{"compound": "non-crystalline SiO2 with 4.1 surface OH groups per square nanometer", "system": "RuO4 adsorbed on a full inhibitor layer of pivalic acid (bound by tBuCOOH + OH* → C5H9O2* + H2O; 2.8 per nm²), less one molecule per cell,, 1.45 nm² supercell, gas pressure 10 Pa", "method": "transition-state theory on HSE06-D3(BJ)//r2SCAN+rVV10", "remark": "not checked against measurements; one patch of a glass that a learned potential made; the slab has a lower form; with estimated vibrations", "base-10 logarithm of the equilibrium fractional coverage of the intact adsorbate at 250 °C, without reactions": -6.5}